Calculations on an isolated sheet of WMoSe3Te (-0.75% uniaxial strain in its plane, at right angles to a shortest lattice vector) with r²SCAN yield a conduction-band effective mass of 0.49 m_e. Calculations on HfZrSi2O8 [#119] with PBE (remark: doubtful) yield a conduction-band effective mass of 2.11 m_e. Calculations on ordered Hf0.5Ti0.5O2 [#166] with LDA+U yield a conduction-band effective mass of 1.13 m_e. Calculations on Mg3SSeTe [#156] (-0.5% uniaxial strain along [11-20]) with PBE yield a conduction-band effective mass of 0.21 m_e. With r²SCAN, we obtain for Rb2AgSbCl6 [Fm-3m] a conduction-band effective mass of 0.36 m_e. With LDA, we obtain for NaLaSn2O6 [#225] a conduction-band effective mass of 0.24 m_e. With mBJ, we obtain for beta-zinc pyrovanadate a conduction-band effective mass of 2.02 m_e. With LDA, we obtain for In5P4As [R3m] a conduction-band effective mass of 0.04 m_e.